Simulation summary

PBE+D3(BJ) run on ordered In0.2Ga0.2Al0.6P0.4As0.6 [Cm] (remark: doubtful: it includes the strain energy of another functional's geometry) finished: ΔE_mix vs. Cm Ga2Al3P2As3 and Cm In2Al3P2As3 = 0.658 meV atom⁻¹